DFT results

Within HISS, substitutional C on the Si site near the interface of nitrided SiO$_{2}$ on 4H-SiC(11$\bar{2}$0) (2.3 Å into the 4H-SiC from interface 1, at a site bonded to 3 C + 1 N) (remark: one site in one model; the same calculation in HSE06 missed its lab check) is found to have a U_eff (q = 0) of 3.78 eV and a U_eff (q = -1) of 0.06 eV.